Computed values

We ran LDA (VWN) on trigonal PdReSe₄ (space group P3m1, trigonal) (at 0.5 GPa) and found that its density of states within about 0.2 eV of the Fermi energy is 0.735 states/eV per atom, its spin polarization near the Fermi level is 49.91 % and its largest on-site spin moment is 0.623 Bohr magnetons. We ran DFT (r2SCAN) on B1 zirconium monocarbide (+2.4% biaxial strain in the (110) plane) and found that its density of states within about 0.2 eV of the Fermi energy is 0.134 states/eV per atom, its energy relative to the unstrained structure is 23.11 meV/atom and its average in-plane stress (tensile positive) is 11.41 GPa. We ran DFT (PBE) on TaVSe5 (space group I4mm) (at 4.5 GPa) and found that its density of states within about 0.2 eV of the Fermi energy is 0.627 states/eV per atom and its largest on-site spin moment is 0.000 Bohr magnetons. When Y2Zr3Al3 (space group Amm2) (+2% biaxial strain in the (010) plane) is calculated with DFT (PBE), the density of states within about 0.2 eV of the Fermi energy is 0.867 states/eV per atom, the energy relative to the unstrained structure is 3.405 meV/atom and the average in-plane stress (tensile positive) is 1.354 GPa. When CuPt-ordered Ga₂AsSb (space group R3m, rhombohedral) is calculated with DFT (PBE) (remark: doubtful), the density of states within about 0.2 eV of the Fermi energy is 0.036 states/eV per atom. When cubic NaCu₂ (space group Fd3̄m, cubic) (on the lattice of NaAg2) is calculated with DFT (PBEsol), the density of states within about 0.2 eV of the Fermi energy is 0.350 states/eV per atom, the isotropic shear modulus μ (Hill approximation) is 13.68 GPa, the E_Hill is 28.90 GPa, the elastic stiffness constant C11 is 29.02 GPa, the elastic stiffness constant C12 is 1.78 GPa and the elastic stiffness constant C44 is 13.72 GPa. When NiSb2 (space group Pnnm) is calculated with RPBE, the density of states within about 0.2 eV of the Fermi energy is 0.430 states/eV per atom. We ran DFT (PBE) on WZrS3Se (space group P3m1) and found that its density of states within about 0.2 eV of the Fermi energy is 0.284 states/eV per atom. We ran PBE+D3(BJ) on Cu7In3 (space group C2) and found that its density of states within about 0.2 eV of the Fermi energy is 0.266 states/eV per atom. We ran PBE+rVV10L on WVS2Se2 (space group P3m1) (-1% biaxial strain in the (0001) plane) and found that its density of states within about 0.2 eV of the Fermi energy is 0.253 states/eV per atom, its spin polarization near the Fermi level is -34.78 % and its largest on-site spin moment is 0.751 Bohr magnetons. When rhombohedral WNb₄C₅ (space group R3̄m, rhombohedral) is calculated with DFT (PBE), the density of states within about 0.2 eV of the Fermi energy is 0.407 states/eV per atom. When tetragonal niobium diphosphide (space group I4/mmm, tetragonal) (on the lattice of NbAs2) is calculated with DFT (PBEsol), the density of states within about 0.2 eV of the Fermi energy is 0.497 states/eV per atom, the average Fermi velocity is 7.622 10⁵ m/s, the isotropic shear modulus μ (Hill approximation) is 65.92 GPa, the E_Hill is 147.7 GPa, the elastic stiffness constant C11 is 208.3 GPa and the elastic stiffness constant C12 is 34.87 GPa. We ran DFT (PBEsol) on HfZrN2 (space group P-6m2) (+1.5% biaxial strain in the (10-10) plane) and found that its density of states within about 0.2 eV of the Fermi energy is 0.275 states/eV per atom, its energy relative to the unstrained structure is 9.130 meV/atom and its average in-plane stress (tensile positive) is 8.371 GPa. When aluminum (-1% uniaxial strain along [111]) is calculated with revPBE, the density of states within about 0.2 eV of the Fermi energy is 0.383 states/eV per atom and the average Fermi velocity is 14.99 10⁵ m/s. We ran DFT (PBEsol) on CsCl-type MgAg and found that its density of states within about 0.2 eV of the Fermi energy is 0.279 states/eV per atom, its average Fermi velocity is 12.71 10⁵ m/s, its isotropic shear modulus μ (Hill approximation) is 31.88 GPa, its E_Hill is 83.53 GPa, its elastic stiffness constant C11 is 91.17 GPa and its elastic stiffness constant C12 is 64.39 GPa. Experiment gives it a C11 of 85 GPa and a C12 of 57.65 GPa (beta', single crystal, 200 K). When monoclinic WNbVSi₆ (space group P2, monoclinic) is calculated with DFT (LDA) (remark: doubtful: the k-mesh, or the interpolation on it, may be too coarse), the density of states within about 0.2 eV of the Fermi energy is 0.379 states/eV per atom. We ran PW91 on Pb2ZrTaO6 (space group P4/mmm) and found that its density of states within about 0.2 eV of the Fermi energy is 0.330 states/eV per atom. When orthorhombic SnSi₃C₂Ge₂ (space group Pmm2, orthorhombic) (+0.75% uniaxial strain along [010]) is calculated with DFT (PBEsol), the density of states within about 0.2 eV of the Fermi energy is 0.222 states/eV per atom, the energy relative to the unstrained structure is 0.355 meV/atom and the uniaxial tensile stress (negative in compression) is 1.045 GPa. When hexagonal TiRuAs (space group P6̄2m, hexagonal) (at 2 GPa) is calculated with DFT (PBE), the density of states within about 0.2 eV of the Fermi energy is 0.764 states/eV per atom. We ran DFT (PBE) on tetragonal HfCo₂Si₂ (space group I4/mmm, tetragonal) and found that its density of states within about 0.2 eV of the Fermi energy is 0.490 states/eV per atom. When BaSrMo2O6 (space group P4/mmm) is calculated with DFT (PBE) (remark: doubtful), the density of states within about 0.2 eV of the Fermi energy is 0.384 states/eV per atom. We ran vdW-DF-C09 on trigonal ZnNiBi₂ (space group P3̄m1, trigonal) and found that its density of states within about 0.2 eV of the Fermi energy is 0.420 states/eV per atom, its average Fermi velocity is 6.484 10⁵ m/s, its isotropic shear modulus μ (Hill approximation) is 33.79 GPa, its E_Hill is 88.80 GPa, its elastic stiffness constant C11 is 124.4 GPa and its elastic stiffness constant C12 is 64.00 GPa. We ran WC on MgCu2HfO4 (space group P-6m2) (remark: doubtful) and found that its density of states within about 0.2 eV of the Fermi energy is 0.479 states/eV per atom. When trigonal SbTaAs₂Cl₂ (space group P3m1, trigonal) (at 2 GPa) is calculated with DFT (LDA), the density of states within about 0.2 eV of the Fermi energy is 0.763 states/eV per atom. When cubic TaMo (space group Pm3̄m, cubic) is calculated with DFT (LDA), the density of states within about 0.2 eV of the Fermi energy is 0.580 states/eV per atom, the average Fermi velocity is 8.193 10⁵ m/s, the free-carrier plasma energy averaged over all directions is 8.238 eV and the orientation-averaged ρλ product is 6.593 10⁻¹⁶ Ω m². When orthorhombic Ga₅P₂Bi₃ (space group Imm2, orthorhombic) is calculated with DFT (LDA), the density of states within about 0.2 eV of the Fermi energy is 0.084 states/eV per atom. When monoclinic TiWN (space group Cm, monoclinic) is calculated with DFT (LDA), the density of states within about 0.2 eV of the Fermi energy is 0.365 states/eV per atom. We ran revTPSS on TiSSe (space group P-3m1) and found that its density of states within about 0.2 eV of the Fermi energy is 0.258 states/eV per atom. When B2 TiFe (at 8 GPa) is calculated with WC (remark: doubtful), the density of states within about 0.2 eV of the Fermi energy is 0.283 states/eV per atom. We ran PBE+D3(BJ) on cubic indium(I) oxide (space group Pn3̄m, cubic) and found that its density of states within about 0.2 eV of the Fermi energy is 0.507 states/eV per atom. When an isolated sheet of WVS₄ (-3% biaxial strain in its plane) is calculated with WC, the density of states within about 0.2 eV of the Fermi energy is 0.570 states/eV per atom. When tetragonal tungsten disilicide (space group I4/mmm, tetragonal) (-1% biaxial strain in the (001) plane) is calculated with DFT (r2SCAN), the density of states within about 0.2 eV of the Fermi energy is 0.071 states/eV per atom.